Calculated properties

Compound, System, Theory, Remark, Length of the C–H bond [Å], Length of the C–Al bond [Å], z − z(top heavy atom of the adsorbate-free surface) [Å]
low-cristobalite SiO2 (101) facet carrying trimethylsilyloxy groups at 2.4/nm² and OH at 2.4/nm², "C atom (bonded to 3 H and Al; one of 2 alike) of intact adsorbed AlMe2(OiPr), θ = 0.61 nm⁻²", r2SCAN+rVV10, one of several forms of this termination, 1.09, 1.95, -2.2